At the RPBE//rev-vdW-DF2 level, CH3CH2OH* → CH3CH2O* + H* on Mo(110) (remark: not checked against measurements) shows an energy of reaction with all species adsorbed separately of -1.41 eV.